Simulation summary

According to HISS, an O vacancy with added 2 F near the interface of orthorhombic Hf0.5Zr0.5O2(100) on amorphous SiO2 (0.3 Å into the orthorhombic Hf0.5Zr0.5O2 from interface 1) (remark: one site in one model; the defect moves or rebonds away from this site; the same calculation in HSE06 missed its lab check) has a transition level above valence band of orthorhombic Hf0.5Zr0.5O2 (+2/+1) of 1.67 eV.